{"formula": "Ti4RuIrSi4", "sg": "C2/m", "xc": "LAK", "remark": "doubtful: it includes the strain energy of another functional's geometry", "ΔH_mix relative to Ti2IrSi2 (Immm) and Ti2RuSi2 (Immm) [meV per atom]": -0.365}